Computed values

## reaction Cu(acac)* + H* → Cu* + Hacac* on Cu(111), Hacac: acetylacetone (enol), acac: acetylacetonate
rev-vdW-DF2 results
remark: this method puts whole depositions too far uphill
reaction energy (each species adsorbed separately): 0.47 eV

## Al-for-Ga substitution with extra H near the interface of a-SiO$_{2}$ capping a-InGaZnO$_{4}$ (model 2), d$_{int}$ = 4.1 Å (in a-InGaZnO$_{4}$, from interface #1)
HISS results
remark: one site in one model; not checked against measurements
passivation reaction energy (negative if exothermic) exchanging atoms with H2 molecules (Fermi level at mid-gap of amorphous InGaZnO4): -1.88 eV

## reaction Rh(acac)3(g) + 6 chd(g) → Rh(s) + 11/2 C6H6(g) + 6 CH3C(CH2)OH(g), acac: acetylacetonate, chd: 1,3-cyclohexadiene
rev-vdW-DF2 results
remark: this method missed its lab check, putting depositions too far uphill
electronic reaction energy: -0.96 eV
reaction free energy with each gas at 1 bar (200 °C): -4.69 eV
reaction free energy with each gas at 1 bar (300 °C): -5.42 eV
reaction free energy with each gas at 1 bar (400 °C): -6.15 eV

## Mo(CO)6 on the bare (110) surface of rutile TiO2, non-dissociative adsorption, θ = 0.87 nm⁻²
r2SCAN+rVV10 results
net Bader charge on the adsorbate: 0.03 e
vacuum level shift on adsorption: -0.69 eV

## amorphous indium gallium zinc oxide with an atomic ratio of In:Ga:Zn = 10:1:1, In atom (bonded to 5 O at 2.08 to 2.16 Å), defect-free, melt-quenched sample 3
r²SCAN results
remark: such values missed their lab check, which had only other elements; a learned potential made the glass
quadrupole coupling C_Q of ¹¹⁵In: 189 MHz
field-gradient asymmetry η: 0.48

## conversion of the ring species cyclo[CH(O)CHCHCHCHCH]* to cyclo[CCH(O)CHCHCHCH]* with release of H* onto Mo(111)
RPBE//rev-vdW-DF2 results
remark: not checked against measurements
reaction energy (each species adsorbed separately): -0.17 eV

## theta-Al2O3 [C2/m], N on O's site, in its lowest form at each charge
DD-r2SCAN results
remark: not checked against measurements
lowest principal value of the elastic dipole (positive if it expands the crystal) (charge +1, Fermi level at the valence band top): -9.0 eV
middle principal value of the elastic dipole (positive if it expands the crystal) (charge +1, Fermi level at the valence band top): 6.9 eV
highest principal value of the elastic dipole (positive if it expands the crystal) (charge +1, Fermi level at the valence band top): 12.8 eV

## wurtzite gallium nitride [P6$_{3}$mc], interstitial oxygen atom, M$_{tot}$ = 1 μ_B at q = -1, M$_{tot}$ = 0 μ_B at q = -2, metastable state at q = -2
DD-r2SCAN results
remark: one charge is never the lowest (negative U); such values missed their lab check
relaxation energy (charge -1, from the geometry of charge -2): 1.21 eV
Huang Rhys factor (charge -1, from the geometry of charge -2): 32
effective phonon energy (charge -1, along the -1/-2 configuration coordinate): 35 meV
relaxation energy (charge -2, from the geometry of charge -1): 1.45 eV
Huang Rhys factor (charge -2, from the geometry of charge -1): 37
effective phonon energy (charge -2, along the -1/-2 configuration coordinate): 37 meV

## amorphous SiO2 with 4.1 Si-CH3 per nm², RuO4 adsorbed, 1.45 nm² cell
ωB97M-V//r2SCAN+rVV10 results
remark: not checked against measurements; a lower, reacted state exists; one patch of a glass that a learned potential made; the slab may have a lower form
molecular adsorption energy (negative if bound): -0.54 eV

## wz-Al$_{0.67}$Sc$_{0.33}$N with a cation-site Ga concentration of 8.33%, (0001) thin film under -2% biaxial strain, one quasirandom Al$_{28}$Sc$_{16}$Ga$_{4}$N$_{48}$ supercell, monodomain state
LDA results
remark: not checked against measurements
piezoelectric constant e33: 1.94 C/m²
piezoelectric constant e31: -0.80 C/m²
piezoelectric constant e15: -0.41 C/m²
piezoelectric constant e31,f of a clamped film: -1.91 C/m²

## gas-phase ligand-exchange reaction NbCl$_{5}$ + AlH(CH$_{3}$)$_{2}$ → NbHCl$_{4}$ + Al(CH$_{3}$)$_{2}$Cl
ωB97X-D3(BJ) results
reaction entropy at 298 K and 1 bar: 14.1 J/(mol K)
zero-point contribution to the reaction enthalpy: 5.0 kJ/mol

## wurtzite AlN with Be on 12.5% of the cation sites and Zr on 12.5% of the cation sites, stress-free, one quasi-random Al36Be6Zr6N48 cell
LDA results
remark: linear only in small strains
longitudinal sound speed along c at open circuit: 9.29 km/s

## the gas-phase dissociative electron attachment e⁻ + Zn(OAc)2 → Zn(OAc) + OAc⁻
PBE0-D3(BJ)//ωB97X-D3(BJ) results
remark: not checked against measurements
thermochemical threshold energy at 0 K: 1.20 eV

## low-density a-InGaZnO$_{4}$ (ρ = 5.53 g/cm³), Ga atom (bonded to 5 O at 1.86 to 2.07 Å), defect-free, melt-quenched sample 5
r2SCAN with semicore states results
remark: such values missed their lab check; a learned potential made the glass
quadrupole coupling C_Q of ⁷¹Ga: -20.3 MHz

## cleavage of the Ge–Si bond by aqueous H$_{2}$F$_{3}$⁻ in the Ge(SiH$_{3}$)(OH)$_{2}$-SiH$_{3}$ cluster model of SiGe, 3 additional explicit water molecules, 1 M etchant, direct pathway without adduct formation
r2SCAN-D4/SMD//B3LYP-D4 results
remark: this method missed its lab check
Gibbs energy of the reactant complex relative to the separated reactants (25 °C): 7.6 kJ/mol
Gibbs energy of the first transition state relative to the separated reactants (Ge-F forms, Ge-Si breaks and H transfer, 25 °C): 126.6 kJ/mol
Gibbs energy of the intermediate relative to the separated reactants (with the bond broken and a new group on the center, 25 °C): 119.1 kJ/mol
Gibbs energy of the second transition state relative to the separated reactants (2 H transfers, 25 °C): 119.2 kJ/mol
Gibbs energy of the product complex relative to the separated reactants (25 °C): -24.2 kJ/mol

## SrTiO$_{3}$ crystallized in a perovskite lattice, (110) film at -3% biaxial strain, space group Imma, pseudocubic axes a ≤ b
LDA results
remark: the same calculation in r2SCAN+rVV10 missed its lab check; functionals disagree on whether it's polar; r2SCAN+rVV10 missed a lab check of how strain shifts anatase's soft mode; omits the quantum motion that keeps real SrTiO3 non-polar
soft-mode frequency along a: 66 cm-1
soft-mode frequency along b: 66 cm-1
soft-mode frequency along c: 175 cm-1
soft-mode share of the ionic permittivity along a: 0.52
soft-mode share of the ionic permittivity along b: 0.59
soft-mode share of the ionic permittivity along c: 0.43

## I atom loss from gaseous AuI$_{2}$ to form AuI
B2GP-PLYP-D3(BJ)//ωB97X-D3(BJ) results
remark: not checked against measurements
bond dissociation energy at 0 K: 1.96 eV

## amorphous HfO2 with 6.7 OH per nm², C atom (bonded to 3 H and Al; 0.3 Å below the adsorbate-free surface's top heavy atom) of intact adsorbed AlMe2(OiPr), coverage 0.84 per nm²
r2SCAN ΔSCF on r2SCAN+rVV10 geometries results
remark: not checked against measurements; one small patch, and a learned potential made the glass
core-level C 1s binding-energy shift (relative to C bonded to 3 H and Al in gaseous AlMe2(OiPr)): -2.35 eV
initial-state part of the C 1s shift (relative to C bonded to 3 H and Al in gaseous AlMe2(OiPr)): -1.15 eV
final-state (screening) part of the C 1s shift (relative to C bonded to 3 H and Al in gaseous AlMe2(OiPr)): -1.20 eV

## interstitial O$_{2}$ molecule in a-InZnO with In:Zn = 1:3, at a site beside a void where it rests at charge 0 as a triplet O2 molecule, with O bonded to Zn at 2.36 Å, and O bonded to Zn at 2.31 Å
DD-PBE0 results
remark: a learned potential made the glass; not checked against measurements, and a related check on crystals missed; one site in one model; includes a lasting rearrangement of the glass
transition level below conduction band (0/-2): 1.09 eV
transition level below conduction band (0/-1): 1.32 eV

## Al(CH$_{3}$)$_{2}$* on Ru(0001)
rev-vdW-DF2 results
remark: this method missed its lab check; some starts fell apart, so it may be short-lived
formation energy (against Al(s), CH4(g) and H2(g)): -0.47 eV

## H_i near the Al$_{2}$O$_{3}$/4H-SiC(0001) interface, 1.2 Å into the amorphous Al2O3 from interface 1, the Si face, (0001), of 4H-SiC against Al2O3, bonded to 1 O at charge +1, bonded to 2 Al at charge -1
r²SCAN results
remark: one site in one model; shallow levels aren't counted; includes a wider rearrangement of the stack; its depth differs with its charge
stable charge with the Fermi level at the VBM of 4H-SiC: 1 e
stable charge with the Fermi level at the CBM of 4H-SiC: -1 e

## Si-substituted SnO$_{2}$ (P42/mnm, Sn-site dopant fraction x = 4.17%, N_Si = 1.1×10²¹ cm⁻³), neutral dopants in a periodic supercell, undoped r2SCAN lattice parameters, without SOC
TASK on r2SCAN geometries results
remark: not checked against measurements
shift on doping of the lowest level into which the valence band edge splits: -0.271 eV
spectral weight of the lowest level into which the valence band edge splits: 13 %
shift on doping of the second-lowest level into which the valence band edge splits: 0.172 eV
spectral weight of the second-lowest level into which the valence band edge splits: 83 %

## bare (110) face of tungsten, reaction HfCp(NMe2)3 → Hf(C5H5)(NMe2)2* + NMe2* (HfCp(NMe2)3 = (cyclopentadienyl)tris(dimethylamido)hafnium) at a full inhibitor layer of acetic acid (bound by AcOH → C2H3O2* + ½ H2; 7.4 per nm²), 1.48 nm² slab cell, gas phase at 10 Pa
transition-state theory on optB88-vdW//r2SCAN+rVV10 results
remark: not checked against measurements; from a constrained structure, not a true saddle; the final products' energy is unknown; the inhibitors move aside, over an unknown barrier; with estimated vibrations
log10 of the net rate per site in s⁻¹, ignoring competing reactions (150 °C): -92.8
log10 of the net rate per site in s⁻¹, ignoring competing reactions (250 °C): -76.4
log10 of the net rate per site in s⁻¹, ignoring competing reactions (350 °C): -65.2

## amorphous Si$_{3}$N$_{4}$ film surface with NH$_{2}$ and NH site densities of 4.3 and 4.3 nm⁻², respectively, reaction [C5H7O2]* + Mo(cht)(CO)3 → [C5H7O2]Mo(cht)(CO)2* + CO (Mo(cht)(CO)3 = tricarbonyl(cycloheptatriene)molybdenum) at a full inhibitor layer of acetylacetone (enol) (bound by Hacac + NH2* → C5H7O2* + NH3; 3.4 per nm²), 1.16 nm² slab cell, gas phase at 10 Pa
transition-state theory on r2SCAN+rVV10 results
remark: not checked against measurements; an unconfirmed saddle; its edge-sharing tetrahedra may be unusually reactive; one patch of a glass that a learned potential made; the slab has a lower form; with estimated vibrations
Arrhenius activation energy of the reaction from the adsorbed state (250 °C): 1.36 eV
log10 of the prefactor of the reaction from the adsorbed state in s⁻¹ (250 °C): 13.2
log10 of the rate constant of the reaction from the adsorbed state in s⁻¹ (250 °C): 0.1
log10 of the reverse rate constant in s⁻¹ (250 °C): 9.7
log10 of the reaction probability per collision (250 °C): -12.6